DFT results

* cubic SnSiO₄ in #216: GGA-PBE bulk elastic modulus 98 GPa
* tetragonal HfZr₂TiO₈ in #121, [100] axis strained uniaxially by -3%: mBJ calculated Eg 4.41 eV
* CdI₂ (cadmium iodide), freestanding sheet: HSE calculated min. direct gap 3.753 eV
* hexagonal YAlS₃ in #194, at a pressure of 2.5 GPa: r²SCAN calculated Eg 1.61 eV